Simulation summary

Rb3Sc3Te4Se2 (C2/m) was studied in HSE (remark: doubtful: it includes the strain energy of another functional's geometry), where its formation energy referenced to the R-3m phases of RbScTe2 and RbScSe2 equals 13.47 meV per atom.